Calculated properties

r2SCAN gives trigonal ScAl4C4 (scandium aluminum carbide) (P-3m1, trigonal) a density of 3.16 g/cm³, an energy above competing phases of 154 meV/atom, a cohesive energy of 5.70 eV/atom and a states at Fermi level of 0.34 per eV per atom.
r2SCAN predicts that zinc-blende beryllia has a density of 3.04 g/cm³, an energy above competing phases of 7 meV/atom and a cohesive energy of 6.29 eV/atom. In experiments on BeO (P63mc), the cohesive energy is 6.073 eV per atom (heats of formation). In experiments on BeO (alpha, hexagonal, P63mc), the density is 3 g/cm³.
r2SCAN predicts that cubic Zn4P6N12S (110) (I-43m, cubic) has a work function of 6.43 eV.
r2SCAN gives trigonal Cu3Al2 intermetallic (P-3m1, trigonal) a density of 5.82 g/cm³, an energy above competing phases of 79 meV/atom, a cohesive energy of 3.93 eV/atom and a states at Fermi level of 0.25 per eV per atom. Measurements on Cu3Al2 (δ) find a density of 6.25 g/cm³.